PET-OMat-S (machine-learned potential) predicts that a neutral Zn vacancy defect (site 1 of 6) in Zn₂SSe (P3m1) (36-atom cell, from the pure elements) has a ΔEf of 2.87 eV.
PBEsol predicts that a neutral Mg vacancy in MgO (Fm-3m) (32-atom cell, Mg-rich) has a ΔEf of 8.61 eV.
PBEsol predicts that a neutral P-on-Sn antisite defect in SnZnAsP (Cc) (32-atom cell, from the pure elements) (remark: doubtful) has a ΔEf of 1.27 eV.
LAK predicts that a neutral P interstitial in WP (P-6m2) (36-atom cell, P-rich) (remark: doubtful: it includes the strain energy of another functional's geometry) has a ΔEf of 6.02 eV.
PBE predicts that a neutral Te vacancy (next to 3 Nb) in NbWTe4 (P-6m2) (24-atom cell, from the pure elements) (remark: doubtful: it includes the strain energy of another functional's geometry) has a ΔEf of 1.75 eV.
MACE-MPA-0+D3(BJ) (machine-learned potential) predicts that neutral interstitial O in GaInSc₂O₆ (R3) (40-atom cell, from the pure elements) has a ΔEf of 1.44 eV.
PBEsol predicts that a neutral interstitial H atom in rocksalt ScC (Fm3̄m) (54-atom cell, Sc-rich) has a ΔEf of -0.81 eV.
PET-OMat-S+D3(BJ) (machine-learned potential) gives a neutral Al vacancy (site 1 of 2) in GaAl2As3 (P3m1) (under +1% of biaxial strain in the (0001) plane ({111} on the underlying cubic axes), 54-atom cell, from the pure elements) a ΔEf of 3.67 eV.
LDA predicts that a neutral P vacancy (next to 3 Ga and 1 P) in GaAlP2 (R3m) (28-atom cell, from the pure elements) (remark: doubtful: it includes the strain energy of another functional's geometry) has a ΔEf of 2.56 eV.
r2SCAN predicts that neutral interstitial B in ReTi₂B₂ (P4/mbm) (30-atom cell, from the pure elements) (remark: doubtful: it includes the strain energy of another functional's geometry) has a ΔEf of 2.70 eV.
PET-MAD-S 1.6 (machine-learned potential) gives a neutral interstitial B atom in ThSb₂ (Cmme) (under +1.5% of biaxial strain in the (110) plane, 24-atom cell, Sb-rich) a ΔEf of 1.53 eV.
PBEsol gives a neutral Zr-on-Rh antisite defect in RhZr₂ (I4/mcm) (24-atom cell, Rh-rich) a ΔEf of 3.70 eV.
PBEsol predicts that neutral interstitial In in InN (36-atom cell, In-rich) has a ΔEf of 5.75 eV.
r2SCAN gives a neutral C vacancy defect in rocksalt TiC (Fm3̄m) (32-atom cell, Ti-rich) a ΔEf of -0.97 eV.
PBE gives a neutral O vacancy (4-fold site) in tetragonal SrTiO3 (I4/mcm) (40-atom cell, from the pure elements) a ΔEf of 5.11 eV.
PW91 predicts that a neutral In vacancy defect in AlGaInN₃ (Imm2) (30-atom cell, from the pure elements) (remark: doubtful: it includes the strain energy of another functional's geometry) has a ΔEf of 5.29 eV.
MACE-MPA-0+D3(BJ) (machine-learned potential) predicts that a neutral Cd-on-Ti antisite defect (site 1 of 2) in Ti₂CdMgO₆ (R3) (40-atom cell, from the pure elements) has a ΔEf of 8.96 eV.
PBE gives a neutral S-on-Ge antisite defect in InCuGeS₄ (I4̄) (35-atom cell, from the pure elements) a ΔEf of 3.25 eV.
r2SCAN+D3(BJ) predicts that a neutral P vacancy defect (4-fold site) in Cd₄KP₃ (R3̄m) (under -3% of biaxial strain in the (0001) plane, 32-atom cell, from the pure elements) (remark: doubtful: it includes the strain energy of another functional's geometry) has a ΔEf of 1.78 eV.
rev-vdW-DF2 predicts that a neutral Ti vacancy defect in Ti₂CN (R3̄m) (28-atom cell, from the pure elements) (remark: doubtful: it includes the strain energy of another functional's geometry) has a ΔEf of 5.94 eV.
SevenNet-l3i5 (machine-learned potential) gives a neutral Ti vacancy defect in IrTiO₄ (P4̄2₁m) (24-atom cell, from the pure elements) a ΔEf of 9.54 eV.
PBE gives a neutral Hf-on-Ta antisite (site 1 of 2) in HfTa3C4 (R-3m) (32-atom cell, from the pure elements) a ΔEf of -0.70 eV.
PBEsol gives a neutral As interstitial in Ni2AsSb (P-6m2) (32-atom cell, from the pure elements) a ΔEf of 2.92 eV.
AM05 predicts that a neutral Ge vacancy defect (next to 2 Ge and 2 Si) in Ge₃Si (P4̄m2) (32-atom cell, Ge-rich) (remark: doubtful: it includes the strain energy of another functional's geometry) has a ΔEf of 3.06 eV.
LDA predicts that a neutral Mo vacancy defect in MoWTa₂N₄ (P6̄m2) (32-atom cell, from the pure elements) (remark: doubtful: it includes the strain energy of another functional's geometry) has a ΔEf of 2.85 eV.
r2SCAN gives a neutral Se-on-Cu antisite defect (site 1 of 3) in NiCuSe₂ (P3m1) (36-atom cell, from the pure elements) a ΔEf of 1.34 eV.
WC predicts that a neutral Te vacancy defect in a sheet of Sc₂SeTe₂ (35-atom cell, from the pure elements) (remark: doubtful: it includes the strain energy of another functional's geometry) has a ΔEf of 2.46 eV.
PET-OMat-S (machine-learned potential) predicts that a neutral As vacancy defect (site 2 of 7) in Al₂In₅As₇ (Cm) (42-atom cell, from the pure elements) has a ΔEf of 2.02 eV.
PBEsol predicts that a neutral Zr-on-Hf antisite defect in TiZrHf₂O₈ (I4̄2m) (24-atom cell, from the pure elements) (remark: doubtful) has a ΔEf of 0.30 eV.
LDA gives a neutral K vacancy in KI (Fm-3m) (32-atom cell, K-rich) (remark: doubtful: it includes the strain energy of another functional's geometry) a ΔEf of 4.86 eV.
PET-OMat-S (machine-learned potential) predicts that a neutral Na vacancy defect in KNaSbNbO₆ (F4̄3m) (40-atom cell, from the pure elements) has a ΔEf of 3.47 eV.
PBE gives a neutral Al-on-As antisite in In2AlP2As (P3m1) (24-atom cell, from the pure elements) (remark: doubtful) a ΔEf of 1.84 eV.